Calculated properties

CHCHCHC adsorbed on the Ru(0001) surface / r2SCAN+rVV10//rev-vdW-DF2 (remark: the same calculation in rev-vdW-DF2 missed its lab check) / energy of formation from CH$_{4}$(g) and H$_{2}$(g) 3.36 eV
pristine am-InGaZnO$_{4}$ surface, surface Zn atom (bonded to 2 O, and to C of the adsorbate; 2.9 Å below the adsorbate-free surface's top heavy atom) beside intact adsorbed hexafluorobutadiene, coverage 0.86 per nm² / r2SCAN ΔSCF on r2SCAN+rVV10 geometries (remark: its lab check passed, but had no case like this; one small patch, and a learned potential made the glass; its calibration, in a metal, may not carry over; a bond of the surface opens) / Zn 2p3/2 core-electron binding energy (CEBE) from the adsorbate-free substrate's vacuum level on a scale anchored to one measured line 1027.63 eV
hydroxylated alpha-Al$_{2}$O$_{3}$ (0001) carrying 15.3 × 10¹⁴ bridging OH/cm², band of the symmetric Si-C stretch of CH3 bonded to Si (mixed with the skeletal bend at Al bonded to six O; one mode per cell) at the reacting site after the step O-H* + SiMe3Cl → O-SiMe3* + HCl, 1.4 nm² cell / rev-vdW-DF2 (remark: the product may have lower forms) / average bond length for the stretching mode 1.894 Å
amorphous HfO2 with 6.7 OH per nm², carrying the product of O-H* + RuO4 → O-RuO3(OH)*, H2 adsorbed, 1.19 nm² cell / transition-state theory on rev-vdW-DF2//r2SCAN+rVV10 (remark: not checked against measurements; one patch of a glass that a learned potential made) / activation energy for molecular desorption from the Arrhenius equation at 250 °C 0.02 eV / log10 of the molecular desorption rate constant in s⁻¹ at 150 °C 12.4 / log10 of the molecular desorption rate constant in s⁻¹ at 250 °C 12.4 / log10 of the molecular desorption rate constant in s⁻¹ at 350 °C 12.5 / log10 of the molecular desorption rate constant in s⁻¹ at 450 °C 12.5
Mo(110)-(2×1) with 0.5 ML of O in threefold hollow sites, surface Mo atom (bonded to O and 10 Mo, and to S of the adsorbate; 1.1 Å below the adsorbate-free surface's top heavy atom) beside intact adsorbed H2S, coverage 0.89 per nm² / r2SCAN on r2SCAN+rVV10 geometries (remark: at best metastable, as a reacted form is lower) / Bader atomic charge q(Mo) in the electronic ground state 0.44 e / final-state Bader charge of Mo, including the core-hole charge 0.00 e
SiH3(NMe2) adsorbed on Ge(100)-(2×1), with one H on each dimer atom, coverage 0.78 per nm², intact / ωB97M-V//r2SCAN+rVV10 (remark: not checked against measurements) / adsorption energy E$_{ads}$ (negative = exothermic) -0.47 eV
the aqueous cleavage of the Si-O bond of SiF2-O in the ring SiF2O(SiH2O)4 (a cluster model of SiO2) by HF with H3O⁺, 3 further explicit waters, etchant at 1 mol/L, its parts already together, associative path / r2SCAN-D4/SMD//B3LYP-D4 (remark: this method missed its lab check) / Gibbs free energy of activation ΔG‡ at 25 °C for the greatest climb from the reactants or any previously reached minimum 51.0 kJ mol⁻¹ / log10 of the pseudo-first-order Eyring rate constant per bond in s⁻¹ at 25 °C and 1 mol/L preassociated etchant 3.9
uncovered (111) face of CoSi$_{2}$ with a terminal silicon–cobalt–silicon trilayer, surface Co atom (bonded to H and 7 Si; 0.5 Å below the adsorbate-free surface's top heavy atom) beside adsorbed atomic H, coverage 0.91 per nm² / RPBE ΔSCF on r2SCAN+rVV10 geometries (remark: its lab check passed, but had no case like this) / ΔBE(Co 2p3/2) vs. the substrate peak -0.14 eV